Within r2SCAN meta-GGA, Ta3Nb2Ru (space group C2/m) is found to have a bulk modulus B of 215 GPa.

Within r²SCAN+rVV10, YOs2SiC (space group Cmcm) is found to have a bulk modulus B of 228 GPa.

HfTa2C2 (space group Immm, orthorhombic) was studied in DFT (PBEsol), where its bulk modulus B equals 231 GPa.

Within r²SCAN+rVV10, Sn2WO5 (space group P2_1/c, monoclinic) is found to have a bulk modulus B of 33 GPa.

Within r2SCAN meta-GGA, AgBe4Cd3Sn8P16 (space group I-4, tetragonal) is found to have a bulk modulus B of 72 GPa.

Hf2ZrGe2 (space group P4/mbm, tetragonal) was studied in r2SCAN meta-GGA, where its bulk modulus B equals 138 GPa.

Within r²SCAN+D4, As2Se6S (space group C2/m, monoclinic) is found to have a bulk modulus B of 37 GPa.

Within r²SCAN+U, RaV4O8 (space group C2/m) is found to have a bulk modulus B of 77 GPa.

GaGeSb (space group P-3m1) was studied in r²SCAN+rVV10, where its bulk modulus B equals 58 GPa.

Within r²SCAN+rVV10, CdAlAsSe (space group R3m, rhombohedral) is found to have a bulk modulus B of 53 GPa.

Within r2SCAN meta-GGA, Ti3GeO (space group Cmcm, orthorhombic) is found to have a bulk modulus B of 176 GPa.

Within r2SCAN meta-GGA, TlSrAsO4 (space group P212121) is found to have a bulk modulus B of 64 GPa.